Computed values

With r²SCAN+rVV10, we obtain for Sc4Te5Se in C2/m (at 300 K) a phonon frequency below which 50% of the heat is carried for a grain size of 100 nm of 52 cm-1 and a phonon frequency below which 90% of the heat is carried for a grain size of 100 nm of 128 cm-1.
Calculations on α-cristobalite GeO2 in P41212 (at 300 K) with DFT (r2SCAN) yield a phonon frequency below which 50% of the heat is carried for a grain size of 100 nm of 77 cm-1 and a phonon frequency below which 90% of the heat is carried for a grain size of 100 nm of 202 cm-1.